Calculated properties

mBEEF run on NbVMo₂ in F4̄3m finished: density of states within about 0.2 eV of the Fermi energy = 0.689 states/eV per atom, mean magnitude of the group velocity on the Fermi surface = 6.639 10⁵ m/s
HSE06 run on HfZr2VN4 in P2/m finished: density of states within about 0.2 eV of the Fermi energy = 0.173 states/eV per atom, DOS spin polarization near E_F = -37.42 %, max. atomic spin moment m_s = 2.036 μB